DFT results

compound	space group	theory	D(E_F) [per eV per atom]
Ba2Mg	P4/mmm	r²SCAN	0.96